Simulation summary

lanthanum technetium nitride (LaTcN3) (space group Pm-3m, cubic) | r2SCAN+rVV10 | density: 7.65 g/cm³ | cohesive energy: 5.89 eV/atom | states at Fermi level: 0.265 per eV per atom